Calculated properties

crystal & system & functional & remark & result \\
\hline
amorphous SiO2 with an areal OH density of 4.1 groups/nm² & reaction OH* + MeSO3H → O3SMe* + H2O (surface group's replacement), 1.45 nm² supercell & r²SCAN+rVV10 & not checked against measurements; one patch of a glass that a learned potential made & activation energy from the adsorbed state 0.87 eV; transition-state energy relative to the separated reactants -0.26 eV; Eb,rev referenced to the adsorbed products 0.71 eV \\
AlN(0001) with 3/4 ML NH2 and 1/4 ML NH3 on the top-layer Al atoms & reaction N-H* + Mo(cht)(CO)3 → N-Mo(CO)3(cht·H)* (Mo(cht)(CO)3 = tricarbonyl(cycloheptatriene)molybdenum), surface cell area 1.00 nm² & HSE06-D3(BJ)//r²SCAN+rVV10 & r2SCAN+rVV10 missed its lab check on barriers; the polar slab has an unscreened field & activation barrier from the adsorbed state 2.93 eV; transition-state energy relative to the separated reactants 2.19 eV \\
Si(100)-(2×1):H with one H on each dimer atom & etch step (*Si)2(*SiH)SiH + HF(g) → (*Si)2(*SiH)SiF + H2(g) (HF replacing H), 1.18 nm² supercell & HSE06-D3(BJ)//r²SCAN+rVV10 & r2SCAN+rVV10 missed its lab check on barriers & activation energy from the adsorbed state 1.45 eV; transition-state energy relative to the separated reactants 1.26 eV; reverse barrier height referenced to the adsorbed products 2.17 eV; max_(i<j) (Ej − Ei) along the reaction path, including desorption 1.45 eV \\
bare monoclinic HfO2(-111) & etch step *HfF + HF(g) → *HfF-F + H (on 1 O) (HF splitting its H-F bond; once the site has reacted with 1 HF), 1.31 nm² cell & rev-vdW-DF2//r²SCAN+rVV10 & not checked against measurements; a higher saddle may lie on the way; the saddle covers only a later part of the step & barrier height measured from the initial state of the reaction path 0.09 eV; transition-state energy relative to the separated reactants -1.20 eV \\
clean Si(001)-2×1, strained by −3.0% in its plane, with its top layer of P & reaction 2 P (top layer) → P2(g) + a dimer vacancy (desorption of a group V dimer) at the two atoms of one dimer (bare P and bare P), 2.22 nm² supercell & rev-vdW-DF2//r²SCAN+rVV10 & not checked against measurements; for the first to leave a perfect terrace; no saddle was found & barrier height 6.01 eV \\
amorphous Al2O3 surface bearing 7.2 OH per square nanometre & etch step *Al + *OH + HCl(g) + H2O(g) → *Al-Cl + H2O(g) + H2O(g) (HCl turning OH into H2O, with H2O as the proton's relay), 1.11 nm² supercell & HSE06-D3(BJ)//r²SCAN+rVV10 & not checked against measurements; a barrierless path may exist; a higher saddle may lie on the way; one patch of a glass that a learned potential made; other bonds change too; the saddle covers only a later part of the step; the saddle may be that of another motion; the surface is metastable, as it has a lower form & E_act relative to an intermediate state 0.12 eV; transition-state energy relative to the separated reactants -1.39 eV; max_(i<j) (Ej − Ei) along the reaction path, including desorption 1.12 eV \\
H-terminated Si0.5Ge0.5(001)-(2×1) apart from the reaction site, pseudomorphically strained to Si (−2.0%) & reaction SiHCl3(g) → SiHCl2* + Cl* (dissociative adsorption) at the two atoms of one dimer (bare Ge and bare Ge), 2.36 nm² supercell & r²SCAN+rVV10 & this method missed its lab check on barriers; one random arrangement of the alloy & activation energy from the adsorbed state 0.45 eV; transition-state energy relative to the separated reactants 0.01 eV; reverse reaction barrier 1.64 eV; overall activation energy, largest rise from any state to a later one 0.45 eV \\
bare W(110) surface & reaction MoOCl4 → MoOCl3* + Cl* at a full inhibitor layer of trimethoxy(propyl)silane (bound by Si(nPr)(OMe)3 → SiC5H13O2* + CH2O* + ½ H2; 2.0 per nm²), surface cell area 1.48 nm² & optB88-vdW//r²SCAN+rVV10 & not checked against measurements; the adsorbed precursor is ionized, so this holds only at about one per cell; the inhibitors move aside, over an unknown barrier & activation barrier from the adsorbed state 0.55 eV \\
β-Si3N4(0001) with 6.0 F and 6.0 NH per nm² & etch step (*N)2(*NH)SiF + HF(g) + NH3(g) → (*N)2SiF2···*NH2 + NH3(g) (HF adding across the Si-N back bond (to *NH), with NH3 as the proton's relay), 1.50 nm² cell & RPBE//r²SCAN+rVV10 & r2SCAN+rVV10 missed its lab check on barriers & activation energy from the adsorbed state 1.63 eV; transition-state energy relative to the separated reactants 1.08 eV; reverse activation barrier with respect to the adsorbed final state 0.40 eV; ΔE_overall (maximum of later-state minus earlier-state energy, incl. desorption) 1.63 eV \\
a-HfSiO4 & reaction Si-O + H2O → Si-OH + H-O of one molecule with one Si-O bond, at one 1.59 Å bond of the attacked SiO4 unit, selected for low transition-state energy, the leaving O bridging 1 Si and 1 Hf at an angle of 117° & PBE0-D3(BJ) on r²SCAN+rVV10 geometries & barely checked against measurements; a learned potential made the glass; other bonds change too; probably about 0.2 eV too low, to judge by coupled cluster on molecules; the search is unsure in glasses with a metal; includes the molecule's move from another atom, where it may react more easily; the attacked bond doesn't fully break & transition-state energy above the molecule's lowest state beside the bond 1.34 eV \\
amorphous TiO2 with 4.1 OH per nm² & reaction MoCl5 → MoCl4* + Cl* (with one of the surface's O pulled off it and onto the Mo), 1.46 nm² cell & rev-vdW-DF2//r²SCAN+rVV10 & r2SCAN+rVV10 missed its lab check on barriers; a higher saddle may lie on the way; includes a surface proton's move; one patch of a glass that a learned potential made; other bonds change too & activation barrier from the adsorbed state 0.10 eV \\
H-covered InP(001)-2×2 & reaction Zn(C2H5)2(g) + H* → ZnC2H5* + C2H6(g) (exchange with a surface group; the molecule's C atom bonds to the surface group's H atom, and the rest of the molecule stays on the surface) at a surface P atom, one H on each dimer, 1.39 nm² cell & r²SCAN+rVV10 & not checked against measurements & activation energy from the adsorbed state 0.97 eV; transition-state energy relative to the separated reactants 0.18 eV; Eb,rev referenced to the adsorbed products 1.83 eV; ΔE‡_overall, largest rise from any state to a subsequent one, desorption step included 0.97 eV \\